Crystal	System	Method	Remark	Net s spin on the atom (in its PAW sphere) [electrons]	Net p spin on the atom (in its PAW sphere) [electrons]	Net d spin on the atom (in its PAW sphere) [electrons]
amorphous InGaZnO4 of low density (5.24 g/cm³)	In atom (neighbours O at 2.06, 2.07, 2.17, 2.18, 2.32 and 2.42 Å; nearest metal Zn at 2.97 Å; 7.2 Å from the defect) at an O vacancy holding one H (charge 0; as H on metal; the missing O was bonded to 2 Ga and 1 Zn; nearest metals Ga at 1.7 Å, Zn at 2.0 Å, Ga at 2.3 Å, Zn at 3.0 Å and Zn at 3.4 Å)	DFT (r2SCAN)	a learned potential made the glass; it may ionize in a larger cell; this form is never the stable one in HSE06	0.003	0.001	0.000